Within DFT-r2SCAN, vacancy-assisted Rh migration in trigonal Al₃Ni₂ in P3̄m1, no. 164 (on Ni's site, paired with a vacancy of Ni) (remark: not checked against measurements) is found to have a solute–vacancy binding energy (positive = attractive) of 0.05 eV.

Vacancy-assisted vanadium migration in hexagonal AlTa₂C in P6₃/mmc, no. 194 (on Al's site, paired with a vacancy of Al) was studied in RPBE on r2SCAN geometries (remark: not checked against measurements), where its solute–vacancy binding energy (positive = attractive) equals -0.07 eV.

Ir migration by the vacancy mechanism in NbN in P-6m2 (on Nb's site, paired with a vacancy of Nb) was studied in DFT-r2SCAN (remark: not checked against measurements), where its solute–vacancy binding energy (positive = attractive) equals 1.46 eV.

Vacancy-assisted Ni migration in hexagonal hafnium diboride in P6/mmm, no. 191 (on Hf's site, paired with a vacancy of Hf) was studied in optB86b-vdW on r2SCAN geometries (remark: not checked against measurements; may not be converged with the cell's size), where its solute–vacancy binding energy (positive = attractive) equals -0.26 eV.

Within DFT-r2SCAN, vacancy-assisted K migration in cubic TiRu in Pm3̄m, no. 221 (on Ti's site, paired with a vacancy of Ti) (remark: not checked against measurements; may not be converged with the cell's size) is found to have a solute–vacancy binding energy (positive = attractive) of 0.25 eV.

Vacancy-assisted Na migration in hexagonal vanadium nitride in P6̄m2, no. 187 (on V's site, paired with a vacancy of V) was studied in optB86b-vdW on r2SCAN geometries (remark: not checked against measurements; a structure wasn't relaxed in its final electronic state), where its solute–vacancy binding energy (positive = attractive) equals 0.57 eV.

Within PBEsol on r2SCAN geometries, vacancy-assisted Be migration in hexagonal vanadium aluminum carbide in P6₃/mmc, no. 194 (on Al's site, paired with a vacancy of Al) (remark: not checked against measurements) is found to have a solute–vacancy binding energy (positive = attractive) of -0.07 eV.

Vacancy-assisted Mg migration in cubic zirconium nitride in Fm3̄m, no. 225 (on Zr's site, paired with a vacancy of Zr) was studied in RPBE on r2SCAN geometries (remark: not checked against measurements), where its solute–vacancy binding energy (positive = attractive) equals 0.04 eV.

Ga migration by the vacancy mechanism in TaB2 in P6/mmm (on Ta's site, paired with a vacancy of Ta) was studied in optB86b-vdW on r2SCAN geometries (remark: not checked against measurements), where its solute–vacancy binding energy (positive = attractive) equals 0.26 eV.

Within RPBE on r2SCAN geometries, vacancy-assisted Pt migration in cubic niobium carbide in Fm3̄m, no. 225 (on C's site, paired with a vacancy of C) (remark: not checked against measurements; the ideal crystal is unstable in this method) is found to have a solute–vacancy binding energy (positive = attractive) of 0.02 eV.

Within PBEsol on r2SCAN geometries, vacancy-assisted Sc migration in hexagonal AlTi₂C in P6₃/mmc, no. 194 (on Al's site, paired with a vacancy of Al) (remark: not checked against measurements; a structure wasn't relaxed in its final electronic state) is found to have a solute–vacancy binding energy (positive = attractive) of 0.01 eV.

Within DFT-r2SCAN, vacancy-assisted vanadium migration in tetragonal iridium oxide in P4₂/mnm, no. 136 (on Ir's site, paired with a vacancy of Ir) (remark: not checked against measurements) is found to have a solute–vacancy binding energy (positive = attractive) of 0.87 eV.

Vacancy-assisted In migration in hexagonal AlTi₂N in P6₃/mmc, no. 194 (on Al's site, paired with a vacancy of Al) was studied in PBEsol on r2SCAN geometries (remark: not checked against measurements), where its solute–vacancy binding energy (positive = attractive) equals 0.14 eV.

Rh migration by the vacancy mechanism in NiSi in Pnma (starting from Rh on Si's site and a vacancy of Si, whose lowest pair has Rh moved to Ni's site, axes b < a < c) was studied in DFT-r2SCAN (remark: not checked against measurements; may not be converged with the cell's size; the host rearranges differently round the pair and the lone vacancy), where its solute–vacancy binding energy (positive = attractive) equals 0.63 eV.

Vacancy-assisted Ni migration in orthorhombic rhodium silicide in Pnma, no. 62 (on Rh's site, paired with a vacancy of Rh, axes b < a < c) was studied in DFT-r2SCAN (remark: not checked against measurements), where its solute–vacancy binding energy (positive = attractive) equals 0.14 eV.

Vacancy-assisted Ti migration in cubic AlOs in Pm3̄m, no. 221 (starting from Ti on Os's site and a vacancy of Os, whose lowest pair has Ti moved to Al's site) was studied in PBEsol on r2SCAN geometries (remark: not checked against measurements; the host rearranges differently round the pair and the lone vacancy), where its solute–vacancy binding energy (positive = attractive) equals 0.56 eV.